Simulation summary

[DFT (r2SCAN)] D03 LaMg3: highest phonon energy ħω_max = 29 meV